BaHgAsH (space group P4/nmm), -1.5% biaxial strain in the (001) plane, other dimensions held | PBEsol | density of states N(E) averaged over approximately EF ± 0.2 eV 0.112 states/eV per atom | energy relative to the unstrained structure 3.254 meV atom⁻¹ | avg. in-plane stress (+ = tension) -1.779 GPa
triclinic Ga2 Mg1 Se2 Te2 (space group P1, triclinic) | PBEsol | formation energy per atom -0.59 eV atom⁻¹
rhombohedral Ba1 O9 Sr2 Y4 (space group R3, rhombohedral) | GAM | ⟨ε∞⟩ 3.897 | long-wavelength refractive index n∞ averaged over polarisation directions 1.974 | birefringence (ne − no) 0.016
tetragonal Ag2 Pt2 Zn1 (space group I4/mmm, tetragonal) | PET-OMat-S (machine-learned potential) | wavenumber of the lowest-lying optical phonon at the Brillouin zone centre (negative if imaginary) 61.63 1/cm
MgGeP2 (space group I-42d) | r²SCAN | mass per unit volume 3.000 g cm⁻³ | mean nearest-neighbor separation 2.382 Å | lattice parameter a 5.757 Å | lattice constant c 10.62 Å | mean distance between the magnesium site and the 4 closest atoms 2.536 Å; vs experiment: MgGeP2 (sphalerite, F-43m): density 2.92 g/cm³ (298 K, X-ray)
tetragonal Au3 Co1 (space group P4/mmm, tetragonal) | optB86b-vdW+SOC (remark: not the ground state) | density of states N(E) averaged over approximately EF ± 0.2 eV 1.026 states/eV per atom | largest local spin magnetic moment μ_spin 1.803 Bohr magnetons | largest single-atom μ_orb (magnitude) 0.080 Bohr magnetons
cubic C1 Lu3 Mg1 (space group Pm-3m, cubic), lattice fixed to that of MgY₃C | r²SCAN | calculated band gap 0.00 eV
hexagonal Ni5 Ta1 (space group P-62m, hexagonal), -1.5% [0001] uniaxial strain | EAM (force field) | atomic volume 11.5 Å3/atom
hexagonal CaO (calcium oxide) (space group P6₃/mmc, hexagonal), +0.75% isotropic strain within the (0001) plane | LDA | energy relative to the unstrained structure 1.378 meV atom⁻¹ | avg. in-plane stress (+ = tension) 2.238 GPa
tetragonal Nb2 Pd3 Pt1 Ti6 (space group I4mm, tetragonal) | PBEsol | density of states N(E) averaged over approximately EF ± 0.4 eV 1.189 states/eV per atom | highest Gamma-point phonon wavenumber of the calculated cell 275.6 1/cm
monoclinic ordered ZnTe₀.₇₅Se₀.₂₅ (space group Cm, monoclinic) | PBEsol | me* 0.15 m₀
tetragonal Bi2 O1 S2 (space group P4/nmm, tetragonal), +3% isotropic strain within the (110) plane | rVV10 | atomic volume 23.9 Å3/atom
trigonal Al1 As3 In5 P3 (space group P3m1, trigonal) | PET-MAD-S 1.6 (machine-learned potential) | wavenumber of the lowest-lying optical phonon at the Brillouin zone centre (negative if imaginary) 31.46 1/cm
rhombohedral Al2 As3 In5 P4 (space group R3m, rhombohedral) | HSE06 | atomic volume 25.3 Å3/atom
hexagonal Al6 Ga2 Ru1 (space group P-62m, hexagonal) | HSEsol | density of states N(E) averaged over approximately EF ± 0.2 eV 0.211 states/eV per atom
orthorhombic Mg1 Ni1 Pt2 (space group Cmmm, orthorhombic) | r²SCAN | atomic volume 14.1 Å3/atom